Computed values

Calculations on Sr6HfO8 (Fm-3m) with GGA-PBEsol yield an elastic constant C44 of 56.50 GPa and a Poisson's ratio (Hill average) of 0.240.

With r²SCAN, we obtain for Al3P2As (Pm) a lattice constant a of 6.788 Å, a lattice constant b of 3.922 Å and a lattice constant c of 9.601 Å.